Crystal  Symmetry  Theory  Remark  Result
Co2MnSi(211) on top of InSbS3(001)  -  r2SCAN+rVV10  this method failed a lab check: work of separation  work of separation (WoS) 1.53 J/m²
KLaO2(10-14)/SrO(100) heterojunction  -  r2SCAN+rVV10 with HSE06 band edges  -  hole barrier from the film into the substrate 0.0214 eV; electron barrier from the substrate into the film 0.377 eV
D019 ZrNi3  -  r²SCAN  -  shear elastic modulus 78 GPa; Young modulus 205 GPa
Ca2Si(001) on top of ZnSiN2(010)  -  r2SCAN+rVV10  -  work of separation (WoS) 1.72 J/m²; shortest nearest-neighbor distance across the interface 1.81 Å; interface dipole potential step ΔV -1.86 eV
Pd4Se(001) on top of CaWO4(001)  -  r2SCAN+rVV10  this method failed a lab check: work of separation  work of separation (WoS) 0.939 J/m²
InTaO4(010)/AlGaN2(010) [wurtzite (10-10)] heterojunction  -  r2SCAN+rVV10 with HSE06 band edges  -  hole barrier from the film into the substrate -1.66 eV; electron barrier from the substrate into the film -0.691 eV
R-3c Al2O3(0001) on Fd-3m Ge(111)  -  r2SCAN+rVV10  -  work of separation (WoS) 0.851 J/m²; shortest nearest-neighbor distance across the interface 1.86 Å; interface dipole potential step ΔV -1.30 eV
NiPd2  #139  r²SCAN  -  mass per unit volume 11.03 g/cm³; energy relative to competing phases 4 meV atom⁻¹; cohesive energy of the solid 4.30 eV atom⁻¹; DOS(EF) 0.84 per eV per atom
Re(0001) in contact with TiO2(001) (anatase structure)  -  r2SCAN+rVV10  this method failed a lab check: a work of adhesion's change between two substrates  interfacial cleavage energy 1.71 J/m²; effective work of adhesion min(W_sep, 2γ_metal) 1.71 J/m²; angle of contact 118 °
ZnTiO3(0001) on top of WS2(0001)  -  r2SCAN+rVV10  -  work of separation (WoS) 0.534 J/m²; shortest nearest-neighbor distance across the interface 2.63 Å; interface dipole potential step ΔV 0.620 eV
GaAs1−xPx (x = 0.5)/In0.125Al0.1875Ga0.6875As interface (substrate: GaAs(001))  -  HSE06 with spin–orbit coupling  -  electron barrier from the first layer into the second layer -0.253 eV; hole barrier from the first layer into the second layer -0.0975 eV; calculated energy gap of the first layer 1.73 eV; calculated energy gap of the second layer 1.38 eV
Fm-3m MgSe(100) on Pbam PbZrO3(001)  -  r2SCAN+rVV10 with HSE06 band edges  -  hole barrier from the film into the substrate 1.42 eV; electron barrier from the substrate into the film 0.424 eV
monoclinic MoO2(010) on top of BaHfN2(001)  -  r2SCAN+rVV10  -  shortest nearest-neighbor distance across the interface 2.65 Å; interface dipole potential step ΔV 3.83 eV
AgBr(111) on top of InP(111)B, fit 3  -  r2SCAN+rVV10  -  work of separation (WoS) 0.894 J/m²; shortest nearest-neighbor distance across the interface 2.38 Å; interface dipole potential step ΔV 0.819 eV
Rh2Ge/AlGaSb2(001) interface  -  r2SCAN with HSE06 band edges  this method failed a lab check: a barrier's change between two contacts on one III–V crystal; this method failed a lab check: a barrier's change between two nitrides or other such compounds on Si or Ge  Schottky barrier to the conduction band 0.622 eV; Schottky barrier to the valence band 0.226 eV
Ba2TiO4(010) on top of MgB7(001)  -  r2SCAN+rVV10  -  work of separation (WoS) 1.56 J/m²; shortest nearest-neighbor distance across the interface 1.44 Å; interface dipole potential step ΔV -2.75 eV